Calculated properties

formula	symmetry	case	theory	remark	result
ZrTa$_{5}$C$_{6}$	P2/m	neutral vacancy on the Ta sublattice (site 3 of 3), 24-atom cell	r2SCAN	-	electronic density of states near the Fermi level (within about 0.4 eV) 0.240 states/eV per atom
TiNi$_{4}$P$_{2}$	P4$_{2}$/mnm	-	LDA	-	electronic density of states near the Fermi level (within about 0.4 eV) 0.772 states/eV per atom
Ag$_{8}$Al$_{3}$	C2/m	(100) slab, 8.8 Å film	LDA (VWN)	doubtful: it includes the strain energy of another functional's geometry	γ$_{surf}$ 1.43 J/m^2
ZnMoF$_{6}$	R$\bar{3}$	-	r2SCAN+rVV10	-	net spin moment 0.25 μ_B/atom
TaAlSi	P3$_{2}$12	(0001) slab, 6.7 Å film	WC	-	electronic density of states near the Fermi level (within about 0.2 eV) 0.696 states/eV per atom
NiCuAl$_{2}$	R3m	(11$\bar{2}$0) slab, 4.1 Å film	LDA	-	workfunction 4.28 eV
Fe$_{5}$Pt$_{2}$Pd$_{2}$Ni	P4mm	(110) slab, 7.5 Å film	HSE06	-	computed electronic band gap 0.00 eV
Ti$_{2}$Co$_{2}$Pd	P4/mbm	(101) slab, 6.6 Å film	PBEsol	-	γ$_{surf}$ 2.37 J/m^2
Ti$_{3}$IrO	I4/mcm	-	r2SCAN+D3(BJ)-ATM	-	electronic density of states near the Fermi level (within about 0.4 eV) 0.713 states/eV per atom
FePt$_{2}$	-	film with its surfaces parallel to the (10$\bar{1}$0) planes, about 13 Å thick, with Ru for the outermost Fe	HISS	-	net spin moment 1.35 μ_B/atom
NbAu$_{4}$	-	film with its surfaces parallel to the (0001) planes, about 12 Å thick ({111} on the underlying cubic axes), with Ni for the outermost Au	r2SCAN	doubtful	workfunction 4.25 eV
Hf3Al2	P42/mnm	(100) surface, 15.0 Å film	HISS	-	workfunction 3.88 eV
NbTe$_{5}$	Cmcm	Sb incorporated on the Nb sublattice, 1 in 6	TM	-	electronic density of states near the Fermi level (within about 0.4 eV) 0.407 states/eV per atom
cadmium iodide (CdI$_{2}$)	-	two-dimensional crystal	HSE06	-	computed largest gap near E$_{F}$ 3.470 eV; computed energy gap between occupied and unoccupied states 3.470 eV
Zn7Al	C2/m	neutral H interstitial, 32-atom cell, Al-rich	PBEsol	-	formation enthalpy 0.76 eV
Ba8Zn3HgAs2P6	P1	-	N12	doubtful: it includes the strain energy of another functional's geometry	excess enthalpy over a mechanical mixture of P1 Ba$_{4}$Hg$_{2}$AsP$_{3}$ and P1 Ba$_{4}$Zn$_{2}$AsP$_{3}$ 2.719 meV atom⁻¹